DFT results

* OH-terminated α-cristobalite SiO₂(101) with 4.9 OH nm⁻² as single silanols, reaction O-H* + SiH2(NMe2)2 → O-SiH2(NMe2)* + HNMe2 (first ligand exchange), calculated in a cell of 1.63 square nanometers: HSE06-D3(BJ)//r²SCAN+rVV10 calculated pre-reaction bandgap of the thin slab with surface states included 7.75 eV, highest occupied level of the slab relative to the vacuum level before the reaction -9.20 eV, slab LUMO energy relative to vacuum before the reaction step -1.44 eV
* a-Si₃N₄ (4.3 F nm⁻², 4.3 NH nm⁻²), etch step F2(g) → F (on a further H) + F (on a further N), with the surface's N-H parted, which frees HF (the first reaction of F2 near the Si-N back bond of (*N)3SiF), near the site: one N that starts bonded to Si at 1.74, Si at 1.77 and Si at 1.79 Å, 1.16 nm² cell: r²SCAN+rVV10 (remark: its edge-sharing tetrahedra may be unusually reactive; one patch of a glass that a learned potential made; one site of one small amorphous model; the surface is metastable, as it has a lower form) calculated gap between the highest occupied and lowest unoccupied levels of the thin slab with adsorbed products, including surface states 3.69 eV